| Formula | Symmetry | Method | Remark | Heat of formation [eV/atom] |
|---|---|---|---|---|
| SrCdSCl2 | P2/m | r²SCAN | doubtful: it includes the strain energy of another functional's geometry | -1.85 |
| Cs2ReF2I4 | I4/mmm | GGA-PBEsol | - | -1.37 |